## HfNiGa (I4mm)
PBEsol+DMFT results
largest long-lived d-shell local moment in the paramagnetic state: 0.056 μB
max. instantaneous d moment: 1.019 μB
quasiparticle mass renormalization: 1.104

## MgSc2Co2 (Immm), at 1.5 GPa
PBEsol+DMFT results
largest long-lived d-shell local moment in the paramagnetic state: 0.124 μB
max. instantaneous d moment: 1.386 μB
quasiparticle mass renormalization: 1.245

## tetragonal MnIn (P4/mmm)
PBEsol+DMFT results
largest long-lived d-shell local moment in the paramagnetic state: 3.164 μB
max. instantaneous d moment: 3.385 μB

## hexagonal MoTe₂ (P6̄m2)
PBEsol+DMFT results
largest long-lived d-shell local moment in the paramagnetic state: 0.000 μB
max. instantaneous d moment: 1.786 μB

## V2CPb (P63/mmc)
PBEsol+DMFT results
largest long-lived d-shell local moment in the paramagnetic state: 0.187 μB
max. instantaneous d moment: 1.821 μB
quasiparticle mass renormalization: 1.233

## tetragonal Zr₃MoRu₂ (P4/mmm)
PBEsol+DMFT results
largest long-lived d-shell local moment in the paramagnetic state: 0.231 μB
max. instantaneous d moment: 1.776 μB
quasiparticle mass renormalization: 1.120

## rhombohedral NiSc₂SiO₆ (R3̄)
PBEsol+DMFT results
largest long-lived d-shell local moment in the paramagnetic state: 1.868 μB
max. instantaneous d moment: 1.907 μB

## tetragonal ordered BaZr₀.₅Ti₀.₅N₂ (P4mm), under biaxial strain of +1.2% in the (001) plane
PBEsol+DMFT results
largest long-lived d-shell local moment in the paramagnetic state: 0.042 μB
max. instantaneous d moment: 1.377 μB

## tetragonal Y₃Ru₂Pt (P4/mmm)
PBEsol+DMFT results
largest long-lived d-shell local moment in the paramagnetic state: 0.075 μB
max. instantaneous d moment: 1.439 μB
quasiparticle mass renormalization: 1.077

## tetragonal CuO (P4₂/mmc), uniaxially strained by -2.4% along [100]
PBEsol+DMFT results
largest long-lived d-shell local moment in the paramagnetic state: 0.839 μB
max. instantaneous d moment: 0.942 μB

## tetragonal NbSiAs (P4/nmm), under biaxial strain of -3% in the (110) plane
PBEsol+DMFT results
largest long-lived d-shell local moment in the paramagnetic state: 0.027 μB
max. instantaneous d moment: 1.696 μB
quasiparticle mass renormalization: 1.048

## orthorhombic Hf₂Ti₂N₃ (Imm2)
PBEsol+DMFT results
largest long-lived d-shell local moment in the paramagnetic state: 0.145 μB
max. instantaneous d moment: 1.509 μB
quasiparticle mass renormalization: 1.149

## MgNbPt2 (P4/mmm)
PBEsol+DMFT results
largest long-lived d-shell local moment in the paramagnetic state: 0.108 μB
max. instantaneous d moment: 1.733 μB
quasiparticle mass renormalization: 1.076

## hexagonal MnAu₅ (P6̄2m)
PBEsol+DMFT results
largest long-lived d-shell local moment in the paramagnetic state: 3.947 μB
max. instantaneous d moment: 4.023 μB

## tetragonal Pd₄Au₄Ge (I4/mmm)
PBEsol+DMFT results
largest long-lived d-shell local moment in the paramagnetic state: 0.014 μB
max. instantaneous d moment: 0.661 μB
quasiparticle mass renormalization: 1.031

## orthorhombic MgFe₂O₃ (Immm)
PBEsol+DMFT results
largest long-lived d-shell local moment in the paramagnetic state: 3.845 μB
max. instantaneous d moment: 3.865 μB

## tetragonal Rb₂CrF₄ (I4/mmm)
PBEsol+DMFT results
largest long-lived d-shell local moment in the paramagnetic state: 3.933 μB
max. instantaneous d moment: 3.957 μB

## Li2MnSnSe4 (I-4), -1.5% biaxial strain in the (001) plane
PBEsol+DMFT results
largest long-lived d-shell local moment in the paramagnetic state: 4.806 μB
max. instantaneous d moment: 4.827 μB

## post-perovskite CaRuO₃
PBEsol+DMFT results
largest long-lived d-shell local moment in the paramagnetic state: 1.543 μB
max. instantaneous d moment: 1.979 μB

## Heusler Ru₂MnGa (Fm3̄m)
PBEsol+DMFT results
remark: not the ground state
largest long-lived d-shell local moment in the paramagnetic state: 2.840 μB
max. instantaneous d moment: 3.164 μB

## MnRhPtIn (F-43m)
PBEsol+DMFT results
largest long-lived d-shell local moment in the paramagnetic state: 4.017 μB
max. instantaneous d moment: 4.107 μB

## HfZrMn4 (F-43m), -0.5% uniaxial strain along [110]
PBEsol+DMFT results
largest long-lived d-shell local moment in the paramagnetic state: 0.845 μB
max. instantaneous d moment: 2.186 μB
quasiparticle mass renormalization: 1.857

## NiAuIn4 (P4/mmm)
PBEsol+DMFT results
largest long-lived d-shell local moment in the paramagnetic state: 0.032 μB
max. instantaneous d moment: 0.948 μB
quasiparticle mass renormalization: 1.074

## tetragonal NiAg₂In (I4/mmm)
PBEsol+DMFT results
largest long-lived d-shell local moment in the paramagnetic state: 0.135 μB
max. instantaneous d moment: 0.952 μB
quasiparticle mass renormalization: 1.402